Simulation summary

According to DFT-PBEsol, Ga1 Ni3 Pd4 in Im-3m has a net magnetic moment of 0.00 μB/atom.